r²SCAN+rVV10 gives the etch step (*Ge)(*GeF)(*Si)SiF + H(g) → (*Ge)(*GeF)SiHF + *Si• (H• breaking the Si-Si back bond) on F-covered Si$_{0.5}$Ge$_{0.5}$(100) surface (2×1, 1 F on each dimer atom) (at a site with one Si that starts bonded to F at 1.59, Si at 2.35, Ge at 2.39 and Ge at 2.47 Å, whose 2.35 Å bond breaks, 1.22 nm² cell) (remark: its k-points omit Γ, so the gap may be too wide; one random arrangement of the alloy) a theoretical band gap of the thin slab before the reaction step, including surface states of 1.41 eV and a theoretical electronic gap of the thin slab model with surface-bound products, counting surface states of 0.70 eV.
HSE06-D3(BJ)//r²SCAN+rVV10 gives the etch step (*O)2SiF2 + CF3(g) → (*O)SiF2• + *OCF3 (CF3• breaking the Si-O back bond, from the O side; once the site has reacted with 1 HF) on α-cristobalite SiO$_{2}$(101) with a surface fluorine density of 4.9 nm⁻² (1.63 nm² supercell) (remark: other bonds change too) a theoretical transition-state bandgap of the thin slab with surface states of 3.72 eV.